Calculations on the (010) surface of Ti2In (Cmcm) (14.4 Å film) with HSEsol yield a work function Φ of 4.31 eV.

With DFT (PBEsol), we obtain for tetragonal FePt₆Pd (No. 123) a DOS within ~0.4 eV of E_F of 1.043 states/eV per atom, a spin polarization near the Fermi level of -6.85 % and a largest atomic spin magnetic moment of 3.254 μ_B.

Calculations on a neutral Pd vacancy (site 1 of 5) in Pd12CuSb3 (P4/mmm) (32-atom cell) with r2SCAN meta-GGA yield a DOS within ~0.4 eV of E_F of 0.420 states/eV per atom.

Calculations on monoclinic Ba₂Sr₂PbGeS₈ (No. 6) with DFT-LDA yield a direction-averaged hole mass m_h (harmonic mean) of 0.497 mₑ.

Calculations on a (110) slab of orthorhombic NiBiTe (No. 31) (12.7 Å film) with r2SCAN meta-GGA yield a surface energy σ of 0.44 J m⁻².

Calculations on a (101) slab of tetragonal LaRhGeO (No. 129) (11.1 Å film) with MS0 (remark: doubtful: it includes the strain energy of another functional's geometry) yield a surface energy σ of 1.33 J m⁻².

Calculations on a (001)-oriented film of MoNi₂ (about 11 Å thick, with Si for the outermost Ni) with DFT (PBEsol) yield a calculated energy band gap of 0.00 eV.

Calculations on BaSrPd2Te2 (Pc) with MACE-MPA-0 (machine-learned potential) yield a transverse wave speed c_T in a polycrystalline solid of 1.759 km/s and a Debye temperature from elastic constants of 189.7 K.

Calculations on a neutral Zn-site vacancy in trigonal NiZn₂Al₆ (No. 157) (27-atom cell) with r2SCAN meta-GGA yield a DOS within ~0.4 eV of E_F of 0.347 states/eV per atom.

Calculations on a (110) slab of tetragonal LaZnSi (No. 109) (4.5 Å film) with HSE06 hybrid DFT yield a work function Φ of 3.08 eV.

Calculations on a (112̄0) slab of rhombohedral ordered Cd₀.₂₅Zn₀.₇₅Se₀.₅Te₀.₅ (No. 160) (4.2 Å film) with HISS yield a calculated energy band gap of 3.42 eV.

With SOGGA, we obtain for the (110) surface of Pd2NiAu3Sn6 (C2/m) (12.1 Å film) a DOS within ~0.2 eV of E_F of 0.520 states/eV per atom.